At the r²SCAN+rVV10 level, rhombohedral Y2CBr2 (#166) shows an average QTAIM charge of Y of 1.89 e, an average QTAIM charge of C of -2.31 e and an average QTAIM charge of Br of -0.73 e.
At the r2SCAN level, monoclinic Na3Li2NpO6 (#12) shows an average QTAIM charge of Na of 0.87 e, an average QTAIM charge of Li of 0.91 e, an average QTAIM charge of Np of 2.85 e and an average QTAIM charge of O of -1.21 e.
At the r²SCAN+rVV10 level, Y5GaSe5 (C2/m) shows an average QTAIM charge of Y of 1.81 e, an average QTAIM charge of Ga of -2.06 e and an average QTAIM charge of Se of -1.40 e.
At the r²SCAN+rVV10 level, orthorhombic Ba2GeTeSe5 (#36) shows an average QTAIM charge of Ba of 1.47 e, an average QTAIM charge of Ge of 0.79 e, an average QTAIM charge of Te of 0.57 e and an average QTAIM charge of Se of -0.86 e.